tetragonal Mn15O16 in I41/amd, species: O2 by r2SCAN+U → average E_des (full O2 desorption) 7.71 eV per molecule, theoretical weight loss on complete O2 release 23.7 %